Computed values

loss of one O atom from adsorbed MoOF<sub>2</sub> to the Mo(111) surface, leaving MoF<sub>2</sub>* and O* by RPBE//rev-vdW-DF2 → energy barrier for the surface reaction from the adsorbed initial state 0.46 eV
the reaction Ru(EtCp)(dmpd)* → Ru(EtCp)* + dmpd* on Ru(0001) precovered with 0.6 (EtCp) per nm², 1.59 nm² cell, dmpd: 2,4-dimethylpentadienyl by r2SCAN+rVV10//rev-vdW-DF2 (remark: the same calculation in rev-vdW-DF2 missed its lab check on clean surfaces' barriers; only an estimate, as no saddle converged) → energy barrier for the surface reaction from the adsorbed initial state 0.82 eV